DFT results

Task: estimate the LMBJ result for InScZnO4 (R3m, rhombohedral).
Answer: CBM effective mass 0.41 m_0

Q: What does HISS give for FrRbAg2Te2 (P-3m1, trigonal)?
A: The computed bandgap is 1.5 eV.

Q: What does r2SCAN give for BeMgCd2Se4 (P-42m, tetragonal)?
A: The crystallographic density Dx is 4.791 g/cm^3, the mean nearest-neighbour distance is 2.409 Å, the cell parameter a is 5.840 Å, the cell length c is 5.833 Å and the average distance between Se and its 4 nearest neighbours is 2.536 Å.

Task: estimate the PBEsol result for Rb5KO2Te (P4/mmm, tetragonal).
Answer: formation energy per atom -1.0 eV/atom